Simulation summary

With r²SCAN+rVV10, we obtain for a 5-atom Cu cluster on bare monoclinic WO3(001) (lowest heaped or upright form) a closest Cu···Cu contact within the cluster of 2.30 Å, a shortest bond length to surface O of 1.86 Å, a q_B(cluster) of 1.66 e, a cluster-projected net spin moment, Hirshfeld scheme of 0.7 μ_B and an energy to detach the cluster from the support with its shape held frozen (positive if bound) of 6.37 eV.